Computed values

monoclinic TiCaSiO$_{5}$ (C2/c) was studied in r2SCAN, where its shear modulus equals 76 GPa and its Young's modulus equals 191 GPa. Within r²SCAN+rVV10, NaGeI3 (R3c) is found to have a shear modulus of 8 GPa and a Young's modulus of 20.3 GPa.